Computed values

Al3Cu2CoZrScLi (space group Pm) was studied in PET-OMat-S (machine-learned potential) (remark: doubtful: the cell and its end members may not have kept one structure), where its excess enthalpy over a mechanical mixture of Amm2 Sc2ZrCoCu2Al3 and Amm2 Li2ZrCoCu2Al3 equals 17.30 meV/atom.